Computed values

At the DFT-r2SCAN level, the (10-11) surface of Ti7Co6 in R-3m (8.3 Å film) shows a N(E) within ~0.2 eV of E_F of 1.302 states/eV per atom.
According to optB88-vdW, the (112̄0) surface of NV₂Zn in R3̄m (7.1 Å slab) has a N(E) within ~0.2 eV of E_F of 0.693 states/eV per atom.
At the DFT-PBEsol level, the (1 0 0) surface of Mo₄NbW₂ in Fmmm (6.3 Å slab) shows a N(E) within ~0.2 eV of E_F of 1.047 states/eV per atom.
According to DFT-PBEsol, Zr2ZnN in R-3m has a N(E) within ~0.2 eV of E_F of 0.587 states/eV per atom, an average electron speed at the Fermi level of 3.400 10⁵ m/s, a shear modulus (VRH average) of 59.09 GPa, a Hill-averaged Young's modulus of 154.7 GPa, a C11 of 268.1 GPa and a C12 of 66.06 GPa.
According to DFT-r2SCAN, Nb₄Pt₃Rh in P4/mmm has a N(E) within ~0.2 eV of E_F of 0.670 states/eV per atom.
At the r2SCAN+SOC level, the (10-10) surface of Y2Pd6Sb3 in P-62m (6.6 Å film) shows a N(E) within ~0.2 eV of E_F of 0.648 states/eV per atom.
According to DFT-HSE06, the (1 0 1) surface of B₂C₂Y in I4/mcm (6.4 Å slab) has a N(E) within ~0.2 eV of E_F of 0.279 states/eV per atom.
According to optPBE-vdW, the (1 0 0) surface of Co₂Rh in P4/nmm (3.9 Å slab) has a N(E) within ~0.2 eV of E_F of 1.577 states/eV per atom, a spin polarization near E_F of -35.86 % and a largest local spin magnetic moment μ_spin of 1.856 μ_B.
At the r2SCAN+rVV10 level, the (112̄0) surface of RhTiZn in P3̄m1 (8.7 Å slab) shows a N(E) within ~0.2 eV of E_F of 0.627 states/eV per atom.
At the DFT-r2SCAN level, the (0001) surface of PdRh in P3̄m1 (8.9 Å slab) shows a N(E) within ~0.2 eV of E_F of 1.621 states/eV per atom.
At the DFT-PBEsol level, the (1 0 0) surface of SnTi₅ in Cmmm (6.0 Å slab) shows a N(E) within ~0.2 eV of E_F of 1.481 states/eV per atom.
At the DFT (LDA) level, the (0 1 0) surface of B₄NbTi₂ in Immm (8.1 Å slab) shows a N(E) within ~0.2 eV of E_F of 0.562 states/eV per atom.